Simulation summary

substitutional Si on the Al site at the 180° domain wall lying in the (11-20) plane of wurtzite AlN, one defect of charge +1 per 107 Å² of armchair inversion boundary / r²SCAN+rVV10 / shortest Si bond length at the most stable site at the domain wall 1.76 Å / Si Bader charge at the energetically favored wall site 3.16 e / shortest bond length of Si in the energetically favoured domain 1.77 Å / net atomic charge of Si from Bader analysis, preferred domain 3.15 e
substitutional Si on the Zn site at the 180° domain wall lying in the (21-30) plane of wurtzite ZnO, IDB* domain wall, kink-to-kink distance 2½ cells, step carried by the kinks already present, charge state q = +2, planar defect density of 1 per 89 Å² of wall / r²SCAN+rVV10 / shortest Si bond length at the most stable site at the domain wall 1.65 Å / Si Bader charge at the energetically favored wall site 3.29 e / shortest bond length of Si in the energetically favoured domain 1.66 Å / net atomic charge of Si from Bader analysis, preferred domain 3.29 e
Si_Al–C_N complex at the 180° domain wall lying in the (21-30) plane of wurtzite AlN, IDB* wall with one kink per 2.5 unit cells, moving by kink propagation, q = 0, defect sites (0.333, 0.667, 0) and (0.333, 0.667, -0.5) in the non-polar parent cell, wall area per defect 82 Å² / r²SCAN+rVV10 / shortest Si bond length at the most stable site at the domain wall 1.78 Å / Si Bader charge at the energetically favored wall site 3.10 e / shortest C bond length at the most stable site at the domain wall 1.78 Å / C Bader charge at the energetically favored wall site -3.06 e / shortest bond length of Si in the energetically favoured domain 1.79 Å / net atomic charge of Si from Bader analysis, preferred domain 3.08 e